Relaxed structures from a DFT study of H2O2 adsorbed on hydroxylated β-Ga2O3(010), with 5.8 terminal OH and 5.8 bridging OH per nm²

They can include metastable forms and reference structures, such as a clean host or a free molecule. Learned potentials proposed many of the starting structures, and made any amorphous part.

A slab (Ga48H34O90), relaxed in r2SCAN+rVV10 with the first 64 atoms held:
172
Lattice="11.595 0 0 -2.9132 11.8541 0 0 0 29" pbc="T T F"
H 0.086 2.013 5
H 5.877 2.017 5.003
H 3.481 5.823 5.08
H 9.279 5.826 5.08
H 0.776 6.104 5.14
H 6.575 6.106 5.142
H 3.143 9.469 5.338
H 8.938 9.467 5.337
O 2.661 6.245 5.365
O 8.458 6.245 5.366
O -0.102 5.953 5.536
O 5.697 5.956 5.538
O 2.764 10.25 5.752
O 8.56 10.249 5.751
O -0.211 1.915 5.909
O 5.583 1.913 5.912
H -0.789 7.461 6.334
H 5.008 7.463 6.335
H 4.661 0.448 6.402
H 10.461 0.448 6.402
H -1.98 11.414 6.382
H 3.818 11.414 6.382
H 4.384 3.201 6.571
H 10.173 3.206 6.567
Ga 0.117 4.928 7.009
Ga 5.914 4.929 7.009
Ga 2.827 6.977 6.999
Ga 8.624 6.977 7
O 1.466 0.061 7.066
O 7.263 0.061 7.067
O -1.32 7.886 7.054
O 4.476 7.888 7.054
O 1.3 11.826 7.138
O 7.098 11.827 7.137
O 1.547 3.789 7.156
O 7.344 3.789 7.156
O 4.306 3.982 7.152
O 10.102 3.982 7.155
O 1.374 8.075 7.207
O 7.172 8.075 7.207
Ga 1.709 9.922 7.244
Ga 7.506 9.922 7.244
Ga 1.116 1.959 7.26
Ga 6.912 1.959 7.261
Ga 2.921 4.041 8.534
Ga 8.717 4.042 8.535
Ga 4.236 1.048 8.644
Ga 10.034 1.049 8.644
O 2.686 2.036 8.598
O 8.483 2.036 8.598
O 0.06 5.902 8.586
O 5.857 5.903 8.587
O 2.857 5.961 8.554
O 8.654 5.961 8.554
Ga -0.029 7.827 8.558
Ga 5.768 7.827 8.558
O 0.17 9.835 8.603
O 5.967 9.835 8.604
Ga -1.381 10.825 8.586
Ga 4.416 10.825 8.587
O 2.834 9.941 8.747
O 8.632 9.941 8.747
O 0.025 1.931 8.768
O 5.823 1.93 8.769
O -1.293 7.881 10.039
O 4.507 7.876 10.042
O 1.544 3.848 10.138
O 7.338 3.851 10.132
O 4.147 3.982 10.061
O 9.944 3.98 10.052
Ga -0.035 4.835 10.068
Ga 5.76 4.842 10.076
Ga 2.899 6.998 10.074
Ga 8.695 7.004 10.07
O 1.332 8.01 10.136
O 7.126 8.011 10.14
O 4.277 0.047 10.186
O 10.071 0.048 10.185
Ga 1.331 1.875 10.214
Ga 7.125 1.873 10.222
Ga 1.553 9.989 10.211
Ga 7.341 9.991 10.21
O -1.401 11.818 10.15
O 4.394 11.818 10.158
Ga 2.992 4.048 11.593
Ga 8.772 4.048 11.567
O 0.047 5.897 11.571
O 5.834 5.891 11.588
O 2.813 5.967 11.599
O 8.61 5.963 11.588
Ga -0.123 7.813 11.56
Ga 5.673 7.813 11.569
O 0.098 9.795 11.638
O 5.89 9.804 11.644
Ga 4.359 1.068 11.723
Ga 10.147 1.065 11.725
O 0.167 1.927 11.737
O 5.967 1.939 11.745
O 2.777 2.057 11.66
O 8.572 2.064 11.661
O 2.716 9.937 11.741
O 8.504 9.939 11.738
Ga -1.474 10.797 11.69
Ga 4.323 10.819 11.716
O 10.083 4.011 13.008
O -1.418 7.857 13.011
O 4.391 7.866 13.021
O 4.241 4.015 13.071
Ga 0.084 4.877 13.084
Ga 5.844 4.872 13.111
Ga 2.81 6.976 13.135
Ga 8.595 6.961 13.129
O 4.287 0.025 13.235
O 10.06 0.037 13.248
Ga 1.425 1.878 13.223
O 1.636 3.9 13.173
O 7.427 3.915 13.178
O 1.244 7.954 13.158
O 7.045 7.95 13.158
Ga 1.452 9.957 13.225
Ga 7.243 9.961 13.223
O -1.413 11.814 13.229
Ga 7.217 1.915 13.264
O 4.364 11.842 13.265
Ga 9.032 4.004 14.538
Ga -0.295 7.862 14.516
Ga 5.507 7.853 14.533
O 0.032 1.98 14.608
O 2.797 2.111 14.632
O 8.603 2.181 14.642
Ga 3.105 4.025 14.613
O 0.091 5.957 14.6
O 5.9 5.957 14.616
O 0.046 9.708 14.59
O 5.854 9.703 14.582
O 5.844 1.978 14.661
O 8.649 5.899 14.671
O 2.854 5.95 14.683
O 2.752 9.896 14.732
O 8.548 9.895 14.737
Ga 4.26 1.009 14.794
Ga 10.021 1.036 14.81
Ga -1.403 10.814 14.784
Ga 4.405 10.804 14.804
H 5.715 2.78 15.209
H -0.466 5.519 15.289
H 5.431 5.472 15.338
H 9.171 6.419 15.351
H 3.375 6.455 15.372
H 8.007 10.318 15.446
H 0.409 2.118 15.496
H 2.22 10.3 15.458
O 4.535 4.026 15.863
O 10.309 4.143 15.947
O -1.352 7.526 16.01
O 4.473 7.546 16.042
H 0.647 4.148 16.106
H 2.094 2.152 16.206
O 10.276 0.009 16.277
O 1.604 3.984 16.281
O 1.534 11.842 16.274
H -1.748 8.303 16.414
O 4.599 11.539 16.432
O -1.288 11.694 16.359
H 4.126 8.331 16.473
H 6.712 0.138 16.724
H 0.667 11.685 16.682
H 6.493 11.71 16.689
H -2.168 11.833 16.738
H 4.264 4.059 16.786
H 9.937 4.334 16.813
O 1.535 2.649 16.865

A slab (Ga48H34O90), relaxed in r2SCAN+rVV10 with the first 64 atoms held:
172
Lattice="11.595 0 0 -2.9132 11.8541 0 0 0 29" pbc="T T F"
H 0.086 2.013 5
H 5.877 2.017 5.003
H 3.481 5.823 5.08
H 9.279 5.826 5.08
H 0.776 6.104 5.14
H 6.575 6.106 5.142
H 3.143 9.469 5.338
H 8.938 9.467 5.337
O 2.661 6.245 5.365
O 8.458 6.245 5.366
O -0.102 5.953 5.536
O 5.697 5.956 5.538
O 2.764 10.25 5.752
O 8.56 10.249 5.751
O -0.211 1.915 5.909
O 5.583 1.913 5.912
H -0.789 7.461 6.334
H 5.008 7.463 6.335
H 4.661 0.448 6.402
H 10.461 0.448 6.402
H -1.98 11.414 6.382
H 3.818 11.414 6.382
H 4.384 3.201 6.571
H 10.173 3.206 6.567
Ga 0.117 4.928 7.009
Ga 5.914 4.929 7.009
Ga 2.827 6.977 6.999
Ga 8.624 6.977 7
O 1.466 0.061 7.066
O 7.263 0.061 7.067
O -1.32 7.886 7.054
O 4.476 7.888 7.054
O 1.3 11.826 7.138
O 7.098 11.827 7.137
O 1.547 3.789 7.156
O 7.344 3.789 7.156
O 4.306 3.982 7.152
O 10.102 3.982 7.155
O 1.374 8.075 7.207
O 7.172 8.075 7.207
Ga 1.709 9.922 7.244
Ga 7.506 9.922 7.244
Ga 1.116 1.959 7.26
Ga 6.912 1.959 7.261
Ga 2.921 4.041 8.534
Ga 8.717 4.042 8.535
Ga 4.236 1.048 8.644
Ga 10.034 1.049 8.644
O 2.686 2.036 8.598
O 8.483 2.036 8.598
O 0.06 5.902 8.586
O 5.857 5.903 8.587
O 2.857 5.961 8.554
O 8.654 5.961 8.554
Ga -0.029 7.827 8.558
Ga 5.768 7.827 8.558
O 0.17 9.835 8.603
O 5.967 9.835 8.604
Ga -1.381 10.825 8.586
Ga 4.416 10.825 8.587
O 2.834 9.941 8.747
O 8.632 9.941 8.747
O 0.025 1.931 8.768
O 5.823 1.93 8.769
O 4.149 3.978 10.048
O -1.291 7.873 10.042
O 4.503 7.883 10.038
O 1.54 3.848 10.132
O 7.342 3.851 10.137
O 9.943 3.983 10.061
Ga -0.038 4.841 10.074
Ga 5.763 4.833 10.065
Ga 2.898 7.002 10.073
Ga 8.694 6.998 10.076
O 1.329 8.008 10.14
O 7.128 8.014 10.137
O 4.274 0.047 10.186
O 10.075 0.048 10.186
Ga 1.328 1.87 10.221
Ga 7.131 1.874 10.214
Ga 1.547 9.99 10.211
Ga 7.35 9.992 10.211
O -1.402 11.816 10.158
O 4.398 11.817 10.153
Ga 2.976 4.043 11.559
Ga 8.789 4.049 11.595
O 0.041 5.889 11.586
O 5.844 5.906 11.562
O 2.814 5.958 11.592
O 8.607 5.968 11.602
Ga -0.124 7.81 11.567
Ga 5.671 7.821 11.559
O 0.094 9.796 11.644
O 5.891 9.799 11.643
Ga 4.354 1.065 11.727
Ga 10.152 1.07 11.725
O 0.17 1.935 11.744
O 5.967 1.928 11.73
O 2.776 2.062 11.665
O 8.573 2.062 11.658
O 2.711 9.934 11.739
O 8.512 9.936 11.74
Ga -1.472 10.812 11.714
Ga 4.321 10.807 11.701
O 4.291 4.015 12.999
O 4.38 7.846 13.015
O -1.402 7.861 13.022
O 10.041 4.016 13.067
Ga 0.048 4.873 13.11
Ga 5.88 4.898 13.076
Ga 2.802 6.946 13.14
Ga 8.608 6.976 13.14
O 4.26 0.02 13.239
O 10.073 0.024 13.235
Ga 7.215 1.893 13.233
O 1.63 3.91 13.179
O 7.421 3.906 13.185
O 1.256 7.942 13.165
O 7.041 7.955 13.16
Ga 1.452 9.949 13.225
Ga 7.246 9.96 13.223
O 4.361 11.827 13.242
Ga 1.408 1.902 13.265
O -1.435 11.832 13.264
Ga 3.217 3.988 14.511
Ga -0.286 7.848 14.535
Ga 5.502 7.875 14.517
O 5.808 1.948 14.604
O 8.587 2.118 14.62
O 2.798 2.167 14.647
Ga 8.928 4.013 14.626
O 0.121 5.957 14.614
O 5.904 5.968 14.603
O 0.056 9.698 14.581
O 5.836 9.717 14.588
O 0.038 1.966 14.655
O 2.878 5.875 14.686
O 8.67 5.942 14.682
O 2.753 9.895 14.743
O 8.541 9.887 14.731
Ga 4.208 0.997 14.808
Ga 10.038 1.011 14.799
Ga -1.4 10.79 14.802
Ga 4.391 10.829 14.801
H 5.699 2.744 15.156
H -0.097 2.777 15.195
H -0.335 5.464 15.34
H 5.359 5.544 15.301
H 3.395 6.397 15.37
H 9.185 6.449 15.375
H 2.208 10.307 15.456
H 8.011 10.297 15.456
O 10.39 4.018 15.844
O 4.595 4.044 15.865
O -1.315 7.541 16.045
O 4.45 7.517 16.009
H 6.608 4.261 16.189
H 7.713 2.143 16.274
O 7.551 4.037 16.324
O 1.532 11.836 16.284
O 7.332 11.834 16.269
H 4.052 8.285 16.427
O -1.221 11.522 16.434
O 4.517 11.688 16.382
H -1.655 8.325 16.485
H 6.549 0.049 16.72
H 0.882 0.106 16.722
H 0.658 11.676 16.683
H 6.471 11.695 16.696
H 4.301 3.866 16.764
H 10.126 3.992 16.768
O 7.47 2.759 17.009

A slab (Ga48H34O90), relaxed in r2SCAN+rVV10 with the first 64 atoms held:
172
Lattice="11.595 0 0 -2.9132 11.8541 0 0 0 29" pbc="T T F"
H 0.086 2.013 5
H 5.877 2.017 5.003
H 3.481 5.823 5.08
H 9.279 5.826 5.08
H 0.776 6.104 5.14
H 6.575 6.106 5.142
H 3.143 9.469 5.338
H 8.938 9.467 5.337
O 2.661 6.245 5.365
O 8.458 6.245 5.366
O -0.102 5.953 5.536
O 5.697 5.956 5.538
O 2.764 10.25 5.752
O 8.56 10.249 5.751
O -0.211 1.915 5.909
O 5.583 1.913 5.912
H -0.789 7.461 6.334
H 5.008 7.463 6.335
H 4.661 0.448 6.402
H 10.461 0.448 6.402
H -1.98 11.414 6.382
H 3.818 11.414 6.382
H 4.384 3.201 6.571
H 10.173 3.206 6.567
Ga 0.117 4.928 7.009
Ga 5.914 4.929 7.009
Ga 2.827 6.977 6.999
Ga 8.624 6.977 7
O 1.466 0.061 7.066
O 7.263 0.061 7.067
O -1.32 7.886 7.054
O 4.476 7.888 7.054
O 1.3 11.826 7.138
O 7.098 11.827 7.137
O 1.547 3.789 7.156
O 7.344 3.789 7.156
O 4.306 3.982 7.152
O 10.102 3.982 7.155
O 1.374 8.075 7.207
O 7.172 8.075 7.207
Ga 1.709 9.922 7.244
Ga 7.506 9.922 7.244
Ga 1.116 1.959 7.26
Ga 6.912 1.959 7.261
Ga 2.921 4.041 8.534
Ga 8.717 4.042 8.535
Ga 4.236 1.048 8.644
Ga 10.034 1.049 8.644
O 2.686 2.036 8.598
O 8.483 2.036 8.598
O 0.06 5.902 8.586
O 5.857 5.903 8.587
O 2.857 5.961 8.554
O 8.654 5.961 8.554
Ga -0.029 7.827 8.558
Ga 5.768 7.827 8.558
O 0.17 9.835 8.603
O 5.967 9.835 8.604
Ga -1.381 10.825 8.586
Ga 4.416 10.825 8.587
O 2.834 9.941 8.747
O 8.632 9.941 8.747
O 0.025 1.931 8.768
O 5.823 1.93 8.769
O -1.291 7.876 10.042
O 4.506 7.878 10.042
O 1.544 3.852 10.133
O 7.339 3.851 10.135
O 4.147 3.981 10.057
O 9.944 3.983 10.057
Ga -0.036 4.839 10.071
Ga 5.761 4.839 10.071
Ga 2.899 7.001 10.074
Ga 8.696 6.998 10.078
O 1.331 8.009 10.136
O 7.127 8.008 10.139
O 4.277 0.049 10.186
O 10.071 0.045 10.185
Ga 1.331 1.874 10.21
Ga 7.129 1.873 10.22
Ga 1.549 9.991 10.21
Ga 7.345 9.987 10.208
O -1.402 11.817 10.151
O 4.398 11.818 10.156
Ga 8.776 4.047 11.576
Ga 2.986 4.052 11.58
O 0.037 5.892 11.581
O 5.838 5.892 11.579
O 2.808 5.968 11.598
O 8.61 5.963 11.603
Ga -0.118 7.813 11.565
Ga 5.672 7.809 11.568
O 0.096 9.799 11.634
O 5.89 9.796 11.648
Ga 4.359 1.068 11.725
Ga 10.15 1.067 11.722
O 0.168 1.932 11.727
O 5.969 1.936 11.744
O 2.779 2.06 11.651
O 8.572 2.063 11.656
O 2.714 9.943 11.737
O 8.505 9.932 11.736
Ga -1.475 10.797 11.694
Ga 4.324 10.812 11.708
O 4.253 4.022 13.05
O 10.062 4.006 13.039
O 4.387 7.845 13.026
O -1.407 7.859 13.019
Ga 0.069 4.857 13.09
Ga 5.853 4.881 13.101
Ga 2.793 6.967 13.142
O 4.283 0.037 13.245
O 10.071 0.03 13.242
Ga 1.433 1.88 13.215
O 1.636 3.904 13.167
O 7.421 3.912 13.19
Ga 8.608 6.961 13.15
O 7.046 7.942 13.163
O 1.255 7.98 13.15
Ga 1.455 9.97 13.223
Ga 7.241 9.954 13.219
O -1.425 11.818 13.233
Ga 7.209 1.894 13.256
O 4.363 11.824 13.259
Ga 5.508 7.848 14.532
Ga -0.291 7.887 14.522
O 0.019 1.995 14.565
O 2.781 2.136 14.618
O 8.578 2.142 14.611
Ga 3.135 4.003 14.576
Ga 8.975 3.999 14.554
O 0.074 5.981 14.551
O 5.916 5.953 14.616
O 0.05 9.733 14.579
O 5.854 9.698 14.592
O 5.825 1.966 14.655
O 2.82 5.923 14.699
O 8.692 5.905 14.688
O 2.75 9.899 14.742
O 8.55 9.882 14.717
Ga 4.219 1.023 14.811
Ga 10.025 1.036 14.794
Ga -1.408 10.822 14.794
Ga 4.403 10.803 14.807
H 5.769 2.741 15.242
H 0.362 2.454 15.346
H 5.447 5.461 15.33
H 0.4 5.654 15.415
H 3.373 6.429 15.366
H 9.237 6.372 15.378
H 8.011 10.24 15.453
H 2.213 10.307 15.462
O 4.51 4.039 15.884
O 4.451 7.521 16.027
O -1.26 7.551 16.056
O 9.881 3.961 16.206
O 4.42 -0.001 16.287
O 10.261 0.088 16.315
O 1.394 3.696 16.257
H 4.065 8.303 16.433
O 4.586 11.54 16.438
O -1.322 11.611 16.413
H -1.573 8.329 16.523
H 6.687 0.123 16.723
H -0.349 4.412 16.698
H 0.637 11.694 16.688
H -2.214 11.833 16.716
H 6.467 11.758 16.692
H 9.521 3.263 16.763
H 4.249 4.261 16.782
O 0.609 4.741 16.899
H 1.747 3.191 17.006

A slab (Ga48H34O90), relaxed in r2SCAN+rVV10 with the first 64 atoms held:
172
Lattice="11.595 0 0 -2.9132 11.8541 0 0 0 29" pbc="T T F"
H 0.086 2.013 5
H 5.877 2.017 5.003
H 3.481 5.823 5.08
H 9.279 5.826 5.08
H 0.776 6.104 5.14
H 6.575 6.106 5.142
H 3.143 9.469 5.338
H 8.938 9.467 5.337
O 2.661 6.245 5.365
O 8.458 6.245 5.366
O -0.102 5.953 5.536
O 5.697 5.956 5.538
O 2.764 10.25 5.752
O 8.56 10.249 5.751
O -0.211 1.915 5.909
O 5.583 1.913 5.912
H -0.789 7.461 6.334
H 5.008 7.463 6.335
H 4.661 0.448 6.402
H 10.461 0.448 6.402
H -1.98 11.414 6.382
H 3.818 11.414 6.382
H 4.384 3.201 6.571
H 10.173 3.206 6.567
Ga 0.117 4.928 7.009
Ga 5.914 4.929 7.009
Ga 2.827 6.977 6.999
Ga 8.624 6.977 7
O 1.466 0.061 7.066
O 7.263 0.061 7.067
O -1.32 7.886 7.054
O 4.476 7.888 7.054
O 1.3 11.826 7.138
O 7.098 11.827 7.137
O 1.547 3.789 7.156
O 7.344 3.789 7.156
O 4.306 3.982 7.152
O 10.102 3.982 7.155
O 1.374 8.075 7.207
O 7.172 8.075 7.207
Ga 1.709 9.922 7.244
Ga 7.506 9.922 7.244
Ga 1.116 1.959 7.26
Ga 6.912 1.959 7.261
Ga 2.921 4.041 8.534
Ga 8.717 4.042 8.535
Ga 4.236 1.048 8.644
Ga 10.034 1.049 8.644
O 2.686 2.036 8.598
O 8.483 2.036 8.598
O 0.06 5.902 8.586
O 5.857 5.903 8.587
O 2.857 5.961 8.554
O 8.654 5.961 8.554
Ga -0.029 7.827 8.558
Ga 5.768 7.827 8.558
O 0.17 9.835 8.603
O 5.967 9.835 8.604
Ga -1.381 10.825 8.586
Ga 4.416 10.825 8.587
O 2.834 9.941 8.747
O 8.632 9.941 8.747
O 0.025 1.931 8.768
O 5.823 1.93 8.769
O -1.296 7.885 10.036
O 4.506 7.876 10.042
O 7.339 3.849 10.134
O 1.543 3.851 10.134
O 4.146 3.988 10.062
O 9.945 3.978 10.052
Ga -0.035 4.835 10.067
Ga 5.761 4.843 10.077
Ga 2.898 7 10.073
Ga 8.695 7.002 10.071
O 1.33 8.011 10.134
O 7.125 8.009 10.141
O -1.402 11.819 10.147
O 4.28 0.046 10.187
O 10.071 0.048 10.188
Ga 1.333 1.877 10.212
Ga 7.123 1.873 10.224
Ga 1.554 9.99 10.211
Ga 7.34 9.991 10.208
O 4.393 11.817 10.158
O 2.781 2.059 11.639
Ga 8.778 4.041 11.57
Ga 2.992 4.053 11.595
O 0.037 5.904 11.567
O 5.84 5.89 11.59
O 2.804 5.972 11.598
O 8.614 5.957 11.589
Ga -0.125 7.817 11.556
Ga 5.67 7.812 11.569
O 0.098 9.793 11.638
O 5.888 9.804 11.647
Ga 4.359 1.066 11.727
Ga 10.149 1.061 11.732
O 0.168 1.929 11.74
O 8.573 2.061 11.663
O 2.716 9.93 11.742
O 8.499 9.938 11.738
Ga -1.476 10.791 11.68
Ga 4.319 10.818 11.715
O 5.969 1.938 11.751
O 10.092 3.995 13.016
O -1.427 7.864 13.004
O 4.387 7.857 13.023
O 4.231 4.037 13.076
Ga 0.081 4.887 13.081
Ga 5.842 4.87 13.114
Ga 2.802 6.973 13.139
Ga 8.589 6.961 13.124
O 4.296 0.019 13.237
Ga 1.44 1.881 13.207
O 1.626 3.909 13.159
O 7.428 3.911 13.187
O 1.237 7.956 13.164
O 7.041 7.95 13.157
Ga 1.452 9.958 13.228
Ga 7.236 9.968 13.223
O -1.41 11.806 13.213
O 10.075 0.045 13.264
Ga 7.225 1.907 13.27
O 4.368 11.837 13.265
Ga 9.021 4.01 14.538
Ga 5.515 7.85 14.528
Ga -0.315 7.867 14.51
O 2.809 2.11 14.56
O 8.632 2.175 14.635
Ga 3.087 3.992 14.627
O 0.089 5.966 14.599
O 5.902 5.952 14.622
O 0.036 9.709 14.601
O 5.848 9.7 14.581
O 0.146 1.92 14.723
O 5.853 1.968 14.672
O 8.647 5.905 14.667
O 2.848 5.966 14.71
O 2.746 9.894 14.741
O 8.541 9.883 14.744
Ga 4.245 1.022 14.796
Ga 10.069 1.057 14.832
Ga -1.414 10.812 14.766
Ga 4.402 10.803 14.806
H 5.725 2.775 15.212
H -0.44 5.488 15.292
H 5.429 5.463 15.34
H 9.179 6.423 15.343
H 3.447 6.468 15.348
H 0.708 1.531 15.43
H 7.992 10.319 15.441
H 2.21 10.308 15.46
O 4.523 4.039 15.865
O 10.307 4.136 15.924
H 0.598 3.75 15.995
O -1.367 7.527 16.008
O 4.473 7.54 16.034
O 1.555 3.915 16.193
H 1.599 5.786 16.28
O -1.4 11.817 16.281
O 1.504 11.835 16.265
O 7.329 11.833 16.28
H -1.81 8.298 16.372
H 4.087 8.323 16.437
O 4.581 11.525 16.442
H 6.698 0.134 16.727
H -2.244 11.729 16.749
H 0.639 11.729 16.688
H 6.442 11.693 16.662
H 4.243 4.053 16.785
H 9.977 4.389 16.792
O 1.51 5.12 16.99
